First-principles data

α-cristobalite SiO2(101) with 4.9 single silanols per nm², reaction O-B(OiPr)2* + H2O → O-B(OH)(OiPr)* + iPrOH (co-reactant's ligand exchange; following O-H* + B(OiPr)3 → O-B(OiPr)2* + iPrOH; the grafted B is bonded to one O of the surface), 1.63 nm² cell by HSE06-D3(BJ)//r2SCAN+rVV10 -> theoretical thin-slab band gap including surface states before the reaction 6.89 eV, position of the slab's highest filled level on the vacuum scale prior to the reaction step -7.97 eV, slab LUMO energy relative to vacuum before the reaction step -1.08 eV, theoretical HOMO–LUMO gap of the thin slab at the TS (including surface states) 6.41 eV, theoretical thin-slab band gap including surface states after the reaction and removal of any gaseous product 6.93 eV, energy of the slab's highest occupied state with respect to vacuum after reaction and desorption of any gaseous byproduct -8.36 eV